DFT results

When a shorted capacitor of tetragonal (P4mm) PbTiO3 (001) between Ru(0001) electrodes (11 cation planes thick, ending in TiO2, hcp Ru strained to fit the film, abrupt single-domain model, at the interface that the polarization points away from) is calculated with r²SCAN+rVV10 (remark: not checked against measurements), the interfacial O–Ru contact density (O in the film, Ru in the electrode) is 16.0 per nm², the closest O(film)···Ru(electrode) contact is 2.05 Å, the average O(film)–Ru(electrode) bond length is 2.16 Å, the interfacial Ti–Ru contact density (Ti in the film, Ru in the electrode) is 26.6 per nm², the closest Ti(film)···Ru(electrode) contact is 2.77 Å and the average Ti(film)–Ru(electrode) bond length is 3.15 Å.